MS0 run on InGaB2N4 (R3m) finished: hole mass (harmonic mean over directions) = 0.557 m_e
LDA run on Rb2PdO2 (Immm) finished: hole mass (harmonic mean over directions) = 1.504 m_e, shear modulus (Hill average) = 31.64 GPa, Young's modulus (Hill average) = 82.49 GPa, Poisson's ratio (Hill average) = 0.304, longitudinal speed of sound in a polycrystal = 4.273 km/s
rVV10 run on Zr2PtS4Se2 (P3m1) (remark: doubtful: the gap is so narrow that the bands may be inverted) finished: hole mass (harmonic mean over directions) = 1.090 m_e
GFN1-xTB (tight binding) run on B4P3N (Imm2) finished: hole mass (harmonic mean over directions) = 0.467 m_e, highest zone-centre vibration of the computed cell = 1084 cm⁻¹
LDA run on CaSn2Te3 (P-3m1) finished: hole mass (harmonic mean over directions) = 0.100 m_e
r²SCAN run on CdSnBr6 (R-3) finished: hole mass (harmonic mean over directions) = 0.855 m_e
LDA run on SrCaSn (F-43m) finished: hole mass (harmonic mean over directions) = 0.451 m_e, shear modulus (Hill average) = 18.66 GPa, Young's modulus (Hill average) = 46.99 GPa, elastic constant C11 = 63.89 GPa, elastic constant C12 = 16.77 GPa
HISS run on Cd2HgZnSTe3 (Amm2) finished: hole mass (harmonic mean over directions) = 0.216 m_e, energy of mixing from Cd3ZnSTe3 and Hg3ZnSTe3 in the Amm2 structure = -10.83 meV/atom
GGA-PBEsol run on NaNCO (R3m) finished: hole mass (harmonic mean over directions) = 2.441 m_e
mBEEF run on RbScC2S2O4 (P-1) finished: hole mass (harmonic mean over directions) = 1.821 m_e
r2SCAN+D4 run on ZnBe4S2Se3 (Imm2) (remark: doubtful) finished: hole mass (harmonic mean over directions) = 0.503 m_e
LDA run on Ga3BN2P2 (P-4m2) (remark: doubtful: the gap is so narrow that the bands may be inverted) finished: hole mass (harmonic mean over directions) = 0.248 m_e
r²SCAN run on Pb4ZnS3Se2 (I4mm) finished: hole mass (harmonic mean over directions) = 0.672 m_e
r²SCAN run on FrAgCu2Te2 (C2/m) finished: hole mass (harmonic mean over directions) = 0.525 m_e, highest zone-centre vibration of the computed cell = 279.5 cm⁻¹
GGA-PBEsol run on Pb3S2BrCl (Cm) finished: hole mass (harmonic mean over directions) = 0.373 m_e, shear modulus (Hill average) = 7.47 GPa, Young's modulus (Hill average) = 19.78 GPa, highest zone-centre vibration of the computed cell = 236.0 cm⁻¹, energy of mixing from Pb3S2Br2 and Pb3S2Cl2 in the C2/m structure = 0.968 meV/atom, Poisson's ratio (Hill average) = 0.324
r²SCAN run on NbVO5 (P4/nmm) (remark: doubtful) finished: hole mass (harmonic mean over directions) = 2.050 m_e